Computed values

Q: What does DFT-r2SCAN give for a (110)-oriented tetragonal ordered Ba0.1Sr0.1Ca0.8 surface in #83 (12.4 Å film)?
A: The electronic DOS in a window of about ±0.2 eV centered on the Fermi energy is 1.217 states/eV per atom.

Q: What does PBE+D3(BJ) give for a Sb atom occupying a S lattice site in tetragonal ordered CuS0.5Te0.5 in #99 (25% Sb) (remark: doubtful)?
A: The relative change in volume per atom is 3.419 %.

Task: estimate the r2SCAN+rVV10 result for a 2D sheet of monoclinic ordered HfSnS1.5Se2.5 in #8 (1 layer).
Answer: electron effective mass m* 0.64 mₑ

Q: What does PBE+U+D3(BJ) give for a (10-10)-oriented trigonal ordered CuIn0.5Al0.5O2 surface in #164 (13.5 Å film)?
A: The theoretical E_g (direct) is 0.970 eV.

Task: estimate the DFT-PBEsol result for monoclinic ordered Sn0.75Ge0.25O2 in #12.
Answer: V/N 11 Å3/atom

Task: estimate the PBE+D3(BJ) result for a Te atom occupying an I lattice site (next to 3 Pb) in rhombohedral SnPbI4 in #166 (6.25% Te) (remark: doubtful: the moment doesn't fit the electron count, so bands are partly filled on this k-mesh).
Answer: total spin moment per cell 0.890 Bohr magnetons and maximum site-projected spin moment 0.198 Bohr magnetons

Task: estimate the optB88-vdW result for a neutral Ba vacancy in Ba2TaZrO6 in P4/mmm (30-atom cell, from the pure elements) (remark: doubtful: it includes the strain energy of another functional's geometry).
Answer: defect formation enthalpy ΔH_f 2.3 eV

Task: estimate the DFT-PBEsol result for a Bi atom occupying a Sn lattice site in tetragonal SnSe2 in #141 (1 in 8) (remark: doubtful: it includes the strain energy of another functional's geometry).
Answer: substitution energy 0.7 eV

Task: estimate the MS2 result for a (11-20)-oriented trigonal Al2GaP3 surface in #156 (7.8 Å film).
Answer: CBM depth below vacuum 4.2 eV

Task: estimate the PBE+D3 result for monoclinic ordered Sb2Se1.5TeS0.5 in #6 (remark: doubtful: it includes the strain energy of another functional's geometry).
Answer: ΔE_f -0.4 eV atom⁻¹

Task: estimate the DFT-PBE result for a (11-20)-oriented hexagonal Mo3CrC2N2 surface in #187 (7.1 Å film) (remark: doubtful).
Answer: electronic DOS in a window of about ±0.2 eV centered on the Fermi energy 0.595 states/eV per atom

Q: What does rev-vdW-DF2 give for rhombohedral GeSb2SeTe3 in #160?
A: The ΔE_f is -0.1 eV atom⁻¹.

Task: estimate the DFT-PBEsol result for monoclinic ordered AlAs0.25Sb0.75 in #8.
Answer: lowest ω_opt(Γ) (< 0 if imaginary) 48.98 cm-1

Task: estimate the DFT-PBEsol result for a neutral Na vacancy (site 2 of 2) in Na2ZnBr4 in Pnma (28-atom cell).
Answer: average outward movement of the atoms coordinating the defect site -0.072 angstrom and greatest distance moved by any host atom 0.201 angstrom

Task: estimate the DFT (LDA) result for Si substituting for As in B3As2Sb in Imm2 (1 in 10).
Answer: a-axis length 3.450 angstrom, b lattice parameter 10.37 angstrom, c-axis lattice parameter 4.907 angstrom, average bond length at the dopant site (4 nearest neighbors) 2.038 angstrom and relative change in volume per atom -0.514 %

Q: What does SevenNet-l3i5 (machine-learned potential) give for Co3Cu2 in Immm?
A: The V/N is 11 Å3/atom.